Simulation summary

NiBe [Pm-3m] by r²SCAN (remark: not checked against measurements; the lattice has imaginary phonons at 295 K in one or more functionals) → G/A (ballistic) across (001) 0.995 ×10¹⁵ S/m², G/A (ballistic) across (110) 0.962 ×10¹⁵ S/m², G/A (ballistic) across (111) 0.990 ×10¹⁵ S/m², direction-averaged specific Sharvin conductance 0.980 ×10¹⁵ S/m²
Hf3Cu4Si4 [#71], r2SCAN-relaxed structure, a < b < c by GGA-PBEsol → G/A (ballistic) across (001) 0.405 ×10¹⁵ S/m², G/A (ballistic) across (100) 0.372 ×10¹⁵ S/m², G/A (ballistic) across (010) 0.515 ×10¹⁵ S/m², G/A (ballistic) across (110) 0.413 ×10¹⁵ S/m², G/A (ballistic) across (101) 0.370 ×10¹⁵ S/m², G/A (ballistic) across (011) 0.492 ×10¹⁵ S/m²
CaNi2As2 [#139], r2SCAN-relaxed structure by LAK → G/A (ballistic) across (001) 0.695 ×10¹⁵ S/m², G/A (ballistic) across (100) 0.549 ×10¹⁵ S/m², G/A (ballistic) across (110) 0.545 ×10¹⁵ S/m², G/A (ballistic) across (101) 0.582 ×10¹⁵ S/m², G/A (ballistic) across (111) 0.564 ×10¹⁵ S/m²
Ti2Rh6B [Fm-3m], r2SCAN structure by r²SCAN → G/A (ballistic) across (001) 0.680 ×10¹⁵ S/m², G/A (ballistic) across (110) 0.676 ×10¹⁵ S/m², G/A (ballistic) across (111) 0.701 ×10¹⁵ S/m²
maslovite (BiPtTe), r2SCAN-relaxed structure by HSE06 (remark: without dispersion, so weakly bound layers or chains may lie too far apart) → G/A (ballistic) across (001) 0.395 ×10¹⁵ S/m², G/A (ballistic) across (110) 0.367 ×10¹⁵ S/m², G/A (ballistic) across (111) 0.370 ×10¹⁵ S/m²
CaNi12B6 [#166], r2SCAN-relaxed structure by GGA-PBEsol → G/A (ballistic) across (0001) 0.536 ×10¹⁵ S/m², G/A (ballistic) across (10-10) 0.524 ×10¹⁵ S/m², G/A (ballistic) across (11-20) 0.510 ×10¹⁵ S/m², G/A (ballistic) across (10-11) 0.525 ×10¹⁵ S/m²
HfVP [#62], after r2SCAN structural relaxation, unit cell with b < a < c by LAK → G/A (ballistic) across (001) 0.339 ×10¹⁵ S/m², G/A (ballistic) across (100) 0.346 ×10¹⁵ S/m², G/A (ballistic) across (010) 0.292 ×10¹⁵ S/m², G/A (ballistic) across (110) 0.303 ×10¹⁵ S/m², G/A (ballistic) across (101) 0.341 ×10¹⁵ S/m², G/A (ballistic) across (011) 0.300 ×10¹⁵ S/m²
NaCl-type InTe, r2SCAN-relaxed structure by r²SCAN (remark: without dispersion, so weakly bound layers or chains may lie too far apart) → G/A (ballistic) across (001) 0.556 ×10¹⁵ S/m², G/A (ballistic) across (110) 0.625 ×10¹⁵ S/m², G/A (ballistic) across (111) 0.646 ×10¹⁵ S/m²
B20 RhSi [#198] by RPBE (remark: not checked against measurements) → G/A (ballistic) across (001) 0.101 ×10¹⁵ S/m², G/A (ballistic) across (110) 0.103 ×10¹⁵ S/m², G/A (ballistic) across (111) 0.104 ×10¹⁵ S/m², direction-averaged specific Sharvin conductance 0.103 ×10¹⁵ S/m²
LaOs2Si2 [I4/mmm], r2SCAN structure by GGA-PBEsol → G/A (ballistic) across (001) 0.656 ×10¹⁵ S/m², G/A (ballistic) across (100) 0.391 ×10¹⁵ S/m², G/A (ballistic) across (110) 0.401 ×10¹⁵ S/m², G/A (ballistic) across (101) 0.445 ×10¹⁵ S/m², G/A (ballistic) across (111) 0.409 ×10¹⁵ S/m²
RbHg2 [#74], r2SCAN-relaxed structure, a < b < c by r²SCAN → G/A (ballistic) across (001) 0.298 ×10¹⁵ S/m², G/A (ballistic) across (100) 0.365 ×10¹⁵ S/m², G/A (ballistic) across (010) 0.367 ×10¹⁵ S/m², G/A (ballistic) across (110) 0.363 ×10¹⁵ S/m², G/A (ballistic) across (101) 0.337 ×10¹⁵ S/m², G/A (ballistic) across (011) 0.328 ×10¹⁵ S/m²
HfCo2Si2 [#139] by GGA-PBEsol (remark: not checked against measurements) → G/A (ballistic) across (001) 0.782 ×10¹⁵ S/m², G/A (ballistic) across (100) 0.521 ×10¹⁵ S/m², G/A (ballistic) across (110) 0.504 ×10¹⁵ S/m², G/A (ballistic) across (101) 0.561 ×10¹⁵ S/m², G/A (ballistic) across (111) 0.531 ×10¹⁵ S/m², direction-averaged specific Sharvin conductance 0.616 ×10¹⁵ S/m²
LiPd [#187] by HSE06 (remark: not checked against measurements) → G/A (ballistic) across (0001) 0.274 ×10¹⁵ S/m², G/A (ballistic) across (10-10) 0.682 ×10¹⁵ S/m², G/A (ballistic) across (11-20) 0.730 ×10¹⁵ S/m², G/A (ballistic) across (10-11) 0.618 ×10¹⁵ S/m², direction-averaged specific Sharvin conductance 0.603 ×10¹⁵ S/m²
B19 MoRh, after r2SCAN structural relaxation, unit cell with b < a < c by r²SCAN (remark: the lattice has imaginary phonons at 295 K in one or more functionals) → G/A (ballistic) across (001) 0.963 ×10¹⁵ S/m², G/A (ballistic) across (100) 1.08 ×10¹⁵ S/m², G/A (ballistic) across (010) 1.28 ×10¹⁵ S/m², G/A (ballistic) across (110) 1.30 ×10¹⁵ S/m², G/A (ballistic) across (101) 1.10 ×10¹⁵ S/m², G/A (ballistic) across (011) 1.24 ×10¹⁵ S/m²
CsCl-type CaHg, r2SCAN-relaxed structure by r²SCAN → G/A (ballistic) across (001) 0.606 ×10¹⁵ S/m², G/A (ballistic) across (110) 0.726 ×10¹⁵ S/m², G/A (ballistic) across (111) 0.793 ×10¹⁵ S/m²
MgIr2 [P63/mmc], r2SCAN structure by LAK → G/A (ballistic) across (0001) 0.611 ×10¹⁵ S/m², G/A (ballistic) across (10-10) 0.661 ×10¹⁵ S/m², G/A (ballistic) across (11-20) 0.667 ×10¹⁵ S/m², G/A (ballistic) across (10-11) 0.693 ×10¹⁵ S/m²
ScRhSi2 [#62], after r2SCAN structural relaxation, unit cell with b < a < c by GGA-PBEsol → G/A (ballistic) across (001) 0.0935 ×10¹⁵ S/m², G/A (ballistic) across (100) 0.192 ×10¹⁵ S/m², G/A (ballistic) across (010) 0.274 ×10¹⁵ S/m², G/A (ballistic) across (110) 0.261 ×10¹⁵ S/m², G/A (ballistic) across (101) 0.170 ×10¹⁵ S/m², G/A (ballistic) across (011) 0.254 ×10¹⁵ S/m²
Sc3PbB [#221], r2SCAN-relaxed structure by r²SCAN → G/A (ballistic) across (001) 0.107 ×10¹⁵ S/m², G/A (ballistic) across (110) 0.106 ×10¹⁵ S/m², G/A (ballistic) across (111) 0.109 ×10¹⁵ S/m²
antiperovskite Ni3InN, r2SCAN-relaxed structure by r²SCAN → G/A (ballistic) across (001) 0.351 ×10¹⁵ S/m², G/A (ballistic) across (110) 0.365 ×10¹⁵ S/m², G/A (ballistic) across (111) 0.377 ×10¹⁵ S/m²
CaPdIn2 [#63], r2SCAN-optimized geometry with lattice parameters a < c < b by LAK → G/A (ballistic) across (111) 0.484 ×10¹⁵ S/m²
LiRuIn2 [#225] by LAK (remark: not checked against measurements) → G/A (ballistic) across (001) 0.766 ×10¹⁵ S/m², G/A (ballistic) across (110) 0.756 ×10¹⁵ S/m², G/A (ballistic) across (111) 0.745 ×10¹⁵ S/m², direction-averaged specific Sharvin conductance 0.758 ×10¹⁵ S/m²
AlB2-type ZrB2, r2SCAN-relaxed structure by LAK → G/A (ballistic) across (0001) 0.314 ×10¹⁵ S/m², G/A (ballistic) across (10-10) 0.336 ×10¹⁵ S/m², G/A (ballistic) across (11-20) 0.338 ×10¹⁵ S/m², G/A (ballistic) across (10-11) 0.336 ×10¹⁵ S/m²
Cu3AsSe4 [I-42m], r2SCAN structure by GGA-PBEsol → G/A (ballistic) across (001) 0.180 ×10¹⁵ S/m², G/A (ballistic) across (100) 0.206 ×10¹⁵ S/m², G/A (ballistic) across (110) 0.203 ×10¹⁵ S/m², G/A (ballistic) across (101) 0.196 ×10¹⁵ S/m², G/A (ballistic) across (111) 0.199 ×10¹⁵ S/m²
LuPdSn [P-62m], r2SCAN structure by r²SCAN → G/A (ballistic) across (0001) 0.514 ×10¹⁵ S/m², G/A (ballistic) across (10-10) 0.206 ×10¹⁵ S/m², G/A (ballistic) across (11-20) 0.200 ×10¹⁵ S/m², G/A (ballistic) across (10-11) 0.471 ×10¹⁵ S/m²